First-principles data

a-SiO2 (4.1 OH/nm²), reaction O-H* + RuO4 → O-RuO3(OH)* at a full inhibitor layer of butylphosphonic acid (bound by BuPO3H2 + OH* → PC4H10O3* + H2O; 3.4 per nm²), 1.45 nm² cell by r²SCAN+rVV10 (remark: not checked against measurements; one patch of a glass that a learned potential made; the slab has a lower form) => transition-state energy relative to the separated reactants 1.37 eV, transition-state energy relative to the adsorbed state 2.09 eV, E_TS(inhibited) − E_TS(uninhibited), each at its best site 0.74 eV, adsorbed-product state energy with respect to the isolated reactants 1.35 eV
clean tungsten (110) surface, reaction HfCp(NMe2)3 → C11H22HfN3* + H* (by C-H scission; HfCp(NMe2)3 = (cyclopentadienyl)tris(dimethylamido)hafnium) at a full inhibitor layer of isopropanol (bound by iPrOH → C3H7O* + ½ H2; 4.0 per nm²), 1.48 nm² cell by rev-vdW-DF2//r²SCAN+rVV10 (remark: not checked against measurements; the top may be a constrained point on the way into the layer) => transition-state energy relative to the separated reactants 1.39 eV, transition-state energy relative to the adsorbed state 2.06 eV, E_TS(inhibited) − E_TS(uninhibited), each at its best site 4.06 eV
bare Ru(0001), reaction Hf(NEtMe)4 → Hf(NEtMe)3* + NEtMe* (Hf(NEtMe)4 = tetrakis(ethylmethylamido)hafnium) at a full inhibitor layer of butylphosphonic acid (bound by BuPO3H2 → PC4H10O3* + ½ H2; 5.7 per nm²), 1.57 nm² cell by r²SCAN+rVV10 (remark: not checked against measurements; a surface atom is drawn up, over an unknown barrier; the reference layer relaxed to a lower form; the top may be a constrained point on the way into the layer) => transition-state energy relative to the separated reactants 6.78 eV, E_TS(inhibited) − E_TS(uninhibited), each at its best site 9.87 eV
amorphous Si3N4 with surface densities of 4.3 NH2 and 4.3 NH per nm², reaction RuO4 → RuO4* (in which the surface's Si-N bond parts) at a full inhibitor layer of butanoic acid (bound by nPrCOOH + NH2* → C4H7O2* + NH3; 4.3 per nm²), 1.16 nm² cell by rev-vdW-DF2//r²SCAN+rVV10 (remark: not checked against measurements; from a constrained structure, not a true saddle; its edge-sharing tetrahedra may be unusually reactive; its electronic state is in doubt; one patch of a glass that a learned potential made; the slab has a lower form) => transition-state energy relative to the separated reactants 4.73 eV, transition-state energy relative to the adsorbed state 5.19 eV, E_TS(inhibited) − E_TS(uninhibited), each at its best site 4.41 eV
clean molybdenum (110) surface, reaction MoO2Cl2 → MoO2Cl* + Cl* at a full inhibitor layer of HCOOH (bound by HCOOH → CHO2* + ½ H2; 7.2 per nm²), 1.54 nm² cell by rev-vdW-DF2//r²SCAN+rVV10 (remark: not checked against measurements; the top may be a constrained point on the way into the layer) => transition-state energy relative to the separated reactants 0.91 eV
a-Al2O3 (7.2 OH/nm²), reaction O-H* + MoO2Br2 → O-MoO2Br* + HBr, 1.11 nm² cell by optB88-vdW//r²SCAN+rVV10 (remark: r2SCAN+rVV10 missed its lab check on barriers; one patch of a glass that a learned potential made; other bonds change too; the slab has a lower form) => transition-state energy relative to the separated reactants -0.95 eV
a-HfO2 (6.7 OH/nm²), reaction Ru(tmm)(CO)3 → Ru(tmm)(CO)2* + CO (Ru(tmm)(CO)3 = tricarbonyl(trimethylenemethane)ruthenium) at a full inhibitor layer of (dimethylamino)trimethylsilane (bound by SiMe3(NMe2) + H* → SiC3H9* + C2H7N; 2.5 per nm²), less one molecule per cell,, 1.19 nm² cell by rev-vdW-DF2//r²SCAN+rVV10 (remark: not checked against measurements; an unconfirmed saddle; one patch of a glass that a learned potential made; the top may be a constrained point on the way into the layer) => transition-state energy relative to the separated reactants 1.35 eV, transition-state energy relative to the adsorbed state 2.02 eV, E_TS(inhibited) − E_TS(uninhibited), each at its best site 0.46 eV
hydroxylated monoclinic ZrO2(-111) with 4.5 bridging OH nm⁻², reaction O-H* + HfCl4 → O-HfCl3* + HCl at a full inhibitor layer of bis(dimethylamino)dimethylsilane (bound by SiMe2(NMe2)2 + H* → SiC4H12N* + C2H7N; 2.3 per nm²), 1.33 nm² cell by ωB97M-V//r²SCAN+rVV10 (remark: not checked against measurements; a higher saddle may lie on the way; from a constrained structure, not a true saddle; the reference layer relaxed to a lower form; the true top may be higher) => transition-state energy relative to the separated reactants 2.22 eV, transition-state energy relative to the adsorbed state 2.63 eV, E_TS(inhibited) − E_TS(uninhibited), each at its best site 4.63 eV
bridged organosilica glass (SiCOH) with 25% CH2 and 75% O bridges (simulated as Si32C16O48H32), reaction Si-C + H2O → Si-OH + H-C of one molecule with one Si-C bond, at one 1.86 Å bond picked as typical, with the attacked Si bonded to 3 O and 1 C, and the leaving C to 2 H and 2 Si at angles of 106°, 109° and 117° to the bond by r²SCAN+rVV10 (remark: barely checked against measurements; the glass is a bond-switching model; probably about 0.2 eV too low, to judge by coupled cluster on molecules) => transition-state energy relative to the gas-phase molecule and pristine glass 1.87 eV, activation energy relative to the molecule's lowest-energy state next to the bond 2.32 eV
Cu2O(100) with bridging OH at an areal density of 5.6/nm², standing in for copper's native oxide, reaction O-H* + Ru(tmm)(CO)3 → O-Ru(CO)3(tmm·H)* (Ru(tmm)(CO)3 = tricarbonyl(trimethylenemethane)ruthenium) at a full inhibitor layer of aniline (bound by aniline + OH* → C6H6N* + H2O; 4.2 per nm²), 1.43 nm² cell by optB88-vdW//r²SCAN+rVV10 (remark: not checked against measurements; from a constrained structure, not a true saddle) => transition-state energy relative to the separated reactants 3.58 eV, transition-state energy relative to the adsorbed state 4.22 eV, E_TS(inhibited) − E_TS(uninhibited), each at its best site 3.41 eV
clean copper (111) surface, reaction HfCp(NMe2)3 → C11H22HfN3* + H* (by C-H scission; HfCp(NMe2)3 = (cyclopentadienyl)tris(dimethylamido)hafnium) at a full inhibitor layer of acetic acid (bound by AcOH → C2H3O2* + ½ H2; 6.7 per nm²), 1.48 nm² cell by rev-vdW-DF2//r²SCAN+rVV10 (remark: not checked against measurements; the inhibitors move aside, over an unknown barrier) => transition-state energy relative to the separated reactants 1.98 eV, transition-state energy relative to the adsorbed state 2.48 eV, E_TS(inhibited) − E_TS(uninhibited), each at its best site 2.32 eV
a-SiN:H with 20 at.% H (Si44N62H26 model), reaction Si-H + H2O → Si-OH + H2 of one molecule with one Si-H bond, lowest found in a search over such bonds by PBE0-D3(BJ) on r²SCAN+rVV10 geometries (remark: barely checked against measurements; the glass is a bond-switching model; probably about 0.2 eV too low, to judge by coupled cluster on molecules) => transition-state energy relative to the gas-phase molecule and pristine glass 0.70 eV
amorphous SiOCN with 11% H (modelled as Si40O40N18C10H14), reaction Si-N + H2 → Si-H + H-N of one molecule with one Si-N bond, at one 1.73 Å bond picked for a low transition state, with the attacked Si bonded to 2 O, 1 N and 1 C, and the leaving N to 3 Si at angles of 107° and 135° to the bond by rev-vdW-DF2 on r²SCAN+rVV10 geometries (remark: barely checked against measurements; the glass is a bond-switching model; probably about 0.2 eV too low, to judge by coupled cluster on molecules; the highest of 2 saddles; the attacked bond doesn't fully break) => transition-state energy relative to the gas-phase molecule and pristine glass 1.98 eV, activation energy relative to the molecule's lowest-energy state next to the bond 2.13 eV
a-SiCN:H with 39 at.% H (modeled as Si36N22C28H54), reaction Si-CH3 + H2S → Si-SH + CH4 of one molecule with one Si-CH3 bond, at one 1.87 Å bond picked for a low product, with the attacked Si bonded to 2 N and 2 C, and the leaving C to 3 H and 1 Si at angles of 109°, 110° and 114° to the bond by PBE0-D3(BJ) on r²SCAN+rVV10 geometries (remark: barely checked against measurements; the glass is a bond-switching model; other bonds change too; probably about 0.2 eV too low, to judge by coupled cluster on molecules) => transition-state energy relative to the gas-phase molecule and pristine glass 1.74 eV, activation energy relative to the molecule's lowest-energy state next to the bond 2.04 eV
clean (100) surface of TiN, reaction HfCl4 → HfCl3* + Cl* at a full inhibitor layer of acetylacetone (enol) (bound by Hacac → C5H7O2* + ½ H2; 3.4 per nm²), less one molecule per cell,, 1.78 nm² cell by rev-vdW-DF2//r²SCAN+rVV10 (remark: not checked against measurements; the top may be a constrained point on the way into the layer) => transition-state energy relative to the separated reactants -0.64 eV, E_TS(inhibited) − E_TS(uninhibited), each at its best site 1.03 eV